Simulation summary

When ordered W0.25Mo0.75 (Fm-3m, #225) is calculated with r²SCAN, the states at the Fermi level per eV per atom of its element (W 5d) is 0.36 and the states at the Fermi level per eV per atom of its element (Mo 4d) is 0.51.

When BeZnSe2 (Cm, #8) is calculated with r²SCAN, the bulk over shear modulus is 1.76, the longitudinal sound speed is 5.09 km/s, the transverse sound speed is 2.89 km/s, the mean sound speed is 3.22 km/s, the Debye temperature is 354 K and the minimum lattice thermal conductivity is 0.83 W/(m K).

We ran r²SCAN on ZnTiLa2Sb2O2 (P-4m2, #115) (remark: metallic, and in good metals electrons carry most of the heat) and found that its bulk over shear modulus is 2.00, its longitudinal sound speed is 4.24 km/s, its transverse sound speed is 2.32 km/s, its mean sound speed is 2.59 km/s, its Debye temperature is 276 K and its minimum lattice thermal conductivity is 0.64 W/(m K).

We ran r2SCAN+U on Zn2Ni11O13 (Immm) and found that its gap slope with pressure is 28.7 meV/GPa, its computed gap slope with log volume is -6.02 eV, its computed least direct gap slope with log volume is -5.94 eV, its log moment slope with log volume is 0.12 and its hydrostatic bulk modulus is 210 GPa.

We ran r²SCAN on SnPt4Pd4 (I4/mmm, #139) and found that its electrons per atom (filled shells, Sn 5p) is 2.5 and its band centre from the Fermi level (filled shells, Sn 5p) is -4.58 eV.

We ran r²SCAN on Sc2MgNi3 (P4/mmm) and found that its volume is 15.0 Å³ per atom.

When Nb2LaGe2 (I4/mmm, #139) is calculated with r²SCAN, the states at the Fermi level is 0.32 per eV per atom.

We ran r2SCAN+rVV10 on NiCuTe2 (P-4m2, #115) and found that its colour CIELAB (L*) is 70, its colour CIELAB (a*) is 18, its colour CIELAB (b*) is 5 and its colour CIELAB (C*) is 19.

When Cd4SrO5 (I4/m, #87) is calculated with r²SCAN, the computed least direct gap is 1.32 eV.

We ran r2SCAN+rVV10 on Tl2AgHg2Br8 (C2/m) and found that its volume is 30.1 Å³ per atom.

We ran r²SCAN on RuMoNb4 (P4/mmm, #123) and found that its volume is 16.8 Å³ per atom.

We ran r2SCAN + SOC on C7H8O4 (P21/c, #14) and found that its valence spin splitting is 0.00 meV, its valence spin splitting coefficient α is 0.00 eV Å, its conduction spin splitting is 0.00 meV and its conduction spin splitting coefficient α is 0.00 eV Å.

When PbCaRbF7 (Cmcm, #63) is calculated with HSE, the computed least direct gap is 5.21 eV, the computed band gap with spin-orbit coupling is 5.17 eV and the computed least direct gap with spin-orbit coupling is 5.23 eV.

We ran r²SCAN on Al3Dy2Ge4 (Cmce, #64) and found that its states at the Fermi level per eV per atom of its element (Dy 5d) is 0.34, its states at the Fermi level per eV per atom of its element (Al 3p) is 0.10, its states at the Fermi level per eV per atom of its element (Ge 4s) is 0.033 and its states at the Fermi level per eV per atom of its element (Ge 4p) is 0.14.

We ran r²SCAN on La2Y3 (Pnma) and found that its nearest neighbours (La–Y) is 3.39 Å, its nearest neighbours (Y–Y) is 3.53 Å and its nearest neighbours (La–La) is 3.64 Å.

When LaBaON (Pmc21, #26) is calculated with r²SCAN, the electron mass (along a) is 0.39 m_e, the electron mass (along c) is 0.46 m_e and the electron mass (along b) is 0.46 m_e.